Calculated properties

LAK on r2SCAN geometries run on low-density non-crystalline InGaZnO4 (mass density 4.75 g/cm³), O atom (bonded to 3 In; 3.95 Å from the defect) at interstitial H (charge -1; as a hydroxyl; nearest metals Ga at 2.5 Å, Zn at 2.5 Å, Ga at 2.9 Å, Zn at 2.9 Å and Zn at 3.2 Å) (remark: such values missed their lab check; a learned potential made the glass; metals trap two of the electrons, and in HSE06 such forms are almost never as stable as charge +1; includes a lasting rearrangement of the glass) finished: ¹⁷O quadrupole coupling constant (C_Q) = -4.70 MHz